Calculated properties

Within rev-vdW-DF2//r2SCAN+rVV10, an inhibitor layer of butyl(dimethylamino)dimethylsilane (bound by SiMe2(nBu)(NMe2) → SiC8H20N* + ½ H2) on clean copper (111) surface (in-plane cell area 1.48 nm²) (remark: r2SCAN+rVV10 missed its lab check on layers' densities and losses) is found to have a full-layer coverage, until sites run out or further molecules gain over 0.5 eV less than the first of 1.3 molecules per nm².

Within rev-vdW-DF2//r2SCAN+rVV10, an inhibitor layer of (tert-butyl)(dimethylamino)dimethylsilane (bound by SiMe2(tBu)(NMe2) + H* → SiC6H15* + C2H7N) on methylated amorphous SiO2 with 2.8 Si-CH3/nm² and 1.4 OH/nm² (model of SiOCH) (in-plane cell area 1.45 nm²) (remark: r2SCAN+rVV10 missed its lab check on layers' densities and losses; one more molecule would fit; one patch of a glass that a learned potential made; the slab may have a lower form) is found to have a full-layer coverage, until sites run out or further molecules gain over 0.6 eV less than the first of 0.7 molecules per nm².

Within optB88-vdW//r2SCAN+rVV10, an inhibitor layer of trichloro(propyl)silane (bound by Si(nPr)Cl3 + H* → SiC3H7Cl2* + HCl) on amorphous Si3N4 with 4.3×10¹⁴ cm⁻² NH2 and 4.3×10¹⁴ cm⁻² NH (in-plane cell area 1.16 nm²) (remark: r2SCAN+rVV10 missed its lab check on layers' densities and losses; one patch of a glass that a learned potential made; sensitive to the site; the slab has a lower form) is found to have a full-layer coverage, until sites run out or further molecules gain over 0.8 eV less than the first of 2.6 molecules per nm².

An inhibitor layer of diethyl sulfide (bound by Et2S → Et2S*) on OH-terminated amorphous HfO2 (6.7 OH nm⁻²) (in-plane cell area 1.19 nm²) was studied in r2SCAN+rVV10 (remark: this method missed its lab check on layers' densities and losses; one patch of a glass that a learned potential made; this layer may not form), where its full-layer coverage, until sites run out or further molecules gain over 0.5 eV less than the first equals 2.5 molecules per nm².

Within HSE06-D3(BJ)//r2SCAN+rVV10, an inhibitor layer of tris(dimethylamino)(methyl)silane (bound by SiMe(NMe2)3 + H* → SiC5H15N2* + C2H7N) on OH-terminated amorphous Al2O3 (7.2 OH nm⁻²) (in-plane cell area 1.11 nm²) (remark: r2SCAN+rVV10 missed its lab check on layers' densities and losses; one patch of a glass that a learned potential made; the full layer is bonded otherwise than a lone molecule; the slab has a lower form) is found to have a full-layer coverage, until sites run out or further molecules gain over 0.7 eV less than the first of 1.8 molecules per nm².

An inhibitor layer of pinacolborane (bound by HBpin → BC6H12O2* + ½ H2) on clean molybdenum (110) surface (in-plane cell area 1.54 nm²) was studied in RPBE//r2SCAN+rVV10 (remark: r2SCAN+rVV10 missed its lab check on layers' densities and losses; this form may be reached only by further steps), where its full-layer coverage, until sites run out or further molecules gain over 1.8 eV less than the first equals 2.6 molecules per nm².

An inhibitor layer of ethanol (bound by EtOH → C2H5O* + ½ H2) on TiN(100) (clean surface) (in-plane cell area 1.78 nm²) was studied in RPBE//r2SCAN+rVV10 (remark: r2SCAN+rVV10 missed its lab check on layers' densities and losses), where its full-layer coverage, until sites run out or further molecules gain over 0.9 eV less than the first equals 6.7 molecules per nm².

Within RPBE//r2SCAN+rVV10, an inhibitor layer of thiophene (bound by thiophene → C4H4S*) on bare W(110) (1.48 nm² cell) (remark: r2SCAN+rVV10 missed its lab check on layers' densities and losses) is found to have a full-layer coverage, until sites run out or further molecules gain over 2.0 eV less than the first of 2.7 molecules per nm².